Computed values

Crystal & Space group & Case & observed & Method & Remark & Ionisation energy [eV] \\
\hline
ZrO$_2$ & C2/m, #12 & (010) surface plane, thickness t = 10.4 Å & - & HISS+SOC & - & 7.29 \\
YAgS2 & P3m1 & (11-20) surface, 10.0 Å film & - & vdW-DF3-opt1 & - & 5.27 \\
ScBi$_4$SbTe$_9$ & Cm, #8 & two-dimensional crystal, 1-layer & - & r2SCAN+rVV10 & doubtful & 5.61 \\
MgCd$_3$Se$_3$Te & P3m1, #156 & (11-20) surface plane, thickness t = 8.7 Å & - & DFT-r2SCAN & - & 5.92 \\
Cd$_2$HgS$_3$ & Cmc2$_1$, #36 & (010) surface plane, thickness t = 10.8 Å & - & DFT-PBEsol & - & 5.78 \\
EuI2 & Pbca & (001) surface, 8.1 Å film & - & HSEsol & - & 4.79 \\
Mo$_3$S$_2$SeTe$_3$ & Cm, #8 & two-dimensional crystal, 1-layer & - & HISS & doubtful & 6.00 \\
Hf3Ti2S10 & - & Se substituting for S (site 3 of 5) in a sheet, 1 in 20 & - & r2SCAN+D3(BJ) & - & 6.40 \\
ScCuSSe & C2/m, #12 & (100) surface plane, thickness t = 18.6 Å & - & DFT-r2SCAN & - & 4.90 \\
KMgSbCl6 & P312 & (11-20) surface, 6.7 Å film & - & DFT-PBEsol & - & 7.13 \\
HfWS$_4$ & P2$_1$, #4 & (100) surface plane, thickness t = 11.3 Å & - & TASK & - & 4.83 \\
Fe$_2$P$_2$O$_7$ & C2/m, #12 & (010) surface plane, thickness t = 4.0 Å & - & DFT-HSE06 & doubtful & 6.14 \\
TlMnSbI$_6$ & P312, #149 & (11-20) surface plane, thickness t = 11.3 Å & - & HISS & - & 6.87 \\
InGaTe2 & P3m1 & sheet, 2 layers & - & HSE06+D3 & doubtful & 5.36 \\
Rb$_2$LiCrBr$_6$ & P-3m1, #164 & (10-10) surface plane, thickness t = 12.6 Å & - & HISS & - & 6.95 \\
CdGePAs & Cc & (010) surface, 12.4 Å film & - & HSEsol & - & 5.61 \\
YNbIr$_2$Sb$_2$ & Pmn2$_1$, #31 & (110) surface plane, thickness t = 8.0 Å & - & DFT-r2SCAN & - & 3.83 \\
SrCaMgAsSb & Cmc2$_1$, #36 & (100) surface plane, thickness t = 9.0 Å & - & DFT-r2SCAN & - & 3.80 \\
BaIrAlO$_6$ & P312, #149 & (11-20) surface plane, thickness t = 7.6 Å & - & TM & - & 5.72 \\
Sn$_2$TeSe$_6$ & C2/m, #12 & two-dimensional crystal, 1-layer & - & vdW-DF-C09 & - & 5.80 \\
FrNa$_2$SbS$_4$ & I-42m, #121 & (100) surface plane, thickness t = 7.3 Å & - & r2SCAN+rVV10 & - & 6.14 \\
Ba$_2$ThCu$_2$Se$_5$ & C2/m, #12 & (010) surface plane, thickness t = 8.4 Å & - & r2SCAN+D3(BJ)-ATM & - & 4.17 \\
cuprite (Cu$_2$O) & - & (311) surface plane, thickness t = 3.8 Å & Cu2O (Pn-3m): ionisation energy 5.4 eV & vdW-DF2 & - & 5.38 \\
Ba$_2$OHI & - & (100) thin film, ca. 12 Å thick, in the ordered crystal's own setting & - & DFT-HSE06 & - & 5.16 \\
HfSn$_3$S$_4$Se$_4$ & Cm, #8 & two-dimensional crystal, 2-layer-thick film & - & DFT (LDA) & doubtful & 6.35 \\
CdAt$_2$ & R-3m, #166 & two-dimensional crystal, 2-layer-thick film & - & DFT (LDA) & - & 5.87 \\
CsAgSe$_4$ & P2$_1$2$_1$2$_1$, #19 & (010) surface plane, thickness t = 8.9 Å & - & MVS & doubtful: the cell's symmetry or starting geometry may have kept it from a lower structure & 4.47 \\
InBSb$_2$ & P3m1, #156 & (11-20) surface plane, thickness t = 8.1 Å & - & BEEF-vdW & - & 4.65 \\
Al$_2$MoO$_6$ & P4$_2$/mnm, #136 & (001) surface plane, thickness t = 12.9 Å & - & DFT-r2SCAN & - & 5.49 \\
KMnF3 & - & (100) film, about 9 Å thick & - & DFT-HSE06 & not the ground state & 5.53 \\
Pb$_4$CdSTe$_4$ & R-3m, #166 & (11-20) surface plane, thickness t = 8.8 Å & - & DFT (LDA) & - & 4.90 \\
Y$_3$ScC$_2$Se$_2$ & P3m1, #156 & (11-20) surface plane, thickness t = 9.1 Å & - & DFT-HSE06 & - & 4.16 \\